1. InGaAlN3 (space group P3m1, trigonal), +2% uniaxial strain along [0001], other dimensions held: LDA calculated VBM–CBM gap 0.68 eV
2. LiAlI4 (space group I-4), -1.5% biaxial strain in the (100) plane: TM (remark: doubtful: the cell may not be fully relaxed) calculated VBM–CBM gap 3.68 eV
3. Ta2Se3 (space group P21/m, monoclinic), -1.2% biaxial strain in the (100) plane: HSE calculated VBM–CBM gap 0.00 eV
4. NbAgCu4 (space group F-43m, cubic): r2SCAN-L calculated VBM–CBM gap 0.00 eV
5. Mg4RhAg (space group P4/mmm, tetragonal), at 1.5 GPa: HISS+SOC calculated VBM–CBM gap 0.00 eV
6. BaPdS2O6 (space group C2/c, monoclinic), on the lattice of BaPdSe2O6: r²SCAN calculated VBM–CBM gap 1.29 eV
7. C2HgN2S2 (space group P21/c, monoclinic): MN12-SX calculated VBM–CBM gap 3.73 eV
8. In2Ga2SSe3 (space group R3m, rhombohedral): optB86b-vdW calculated VBM–CBM gap 0.48 eV
9. cubic Na3Sb (space group Fm-3m): r²SCAN calculated VBM–CBM gap 1.20 eV; vs expt.: Na3Sb (α, P63/mmc): band gap 1.1 eV
10. TiSiO4 (space group I-4, tetragonal), -1.5% biaxial strain in the (001) plane: HSE12s (remark: doubtful: the result may owe much to the strain of another method's geometry) calculated VBM–CBM gap 6.29 eV
11. WRu4Al3 (space group Pmmm, orthorhombic): WC calculated VBM–CBM gap 0.00 eV
12. Na2LiSb (space group F-43m): evGW0@r2SCAN calculated VBM–CBM gap 1.71 eV
13. YAsTe (space group P4/nmm, tetragonal), at 1.5 GPa: HSE calculated VBM–CBM gap 0.00 eV
14. AgCu5 (space group R32, rhombohedral): HSE12s+SOC calculated VBM–CBM gap 0.00 eV
15. ordered Mg0.5Zn0.5Se (space group R3m, rhombohedral): HSE calculated VBM–CBM gap 2.75 eV
16. scheelite-type HfGeO4, +1.2% biaxial strain in the (001) plane: AM05 calculated VBM–CBM gap 3.77 eV
17. WMo2STe3Se2 (space group Cm, monoclinic), +3% biaxial strain in the (001) plane: RS-DDH calculated VBM–CBM gap 0.86 eV
18. SnSb2Te4 (space group R-3m, rhombohedral): HSE calculated VBM–CBM gap 0.46 eV
19. NaHf2N3 (space group P-3m1), +1% biaxial strain in the (0001) plane: M06 calculated VBM–CBM gap 3.82 eV
20. InAlSe3 (space group C2/m, monoclinic): rVV10 calculated VBM–CBM gap 0.44 eV
21. AgMg2GaTe4 (space group I-42m, tetragonal): evGW0@PBEsol calculated VBM–CBM gap 2.26 eV
22. Y4Al3N7 (space group R3m, rhombohedral): HSE calculated VBM–CBM gap 1.19 eV
23. KMgVO4 (space group Cmcm, orthorhombic): HSE calculated VBM–CBM gap 5.02 eV
24. SrPtO3 (space group Cmcm, orthorhombic): DD-RSH-CAM calculated VBM–CBM gap 3.69 eV